Simulation summary

Ga4V2O11 (space group P213)
functional: hybrid DFT (HSE06)
theoretical least direct gap: 4.28 eV

MgSb2Se2S2 (space group Pnma, orthorhombic)
functional: hybrid DFT (HSE06)
theoretical least direct gap: 1.74 eV
theoretical band gap with spin-orbit coupling: 1.68 eV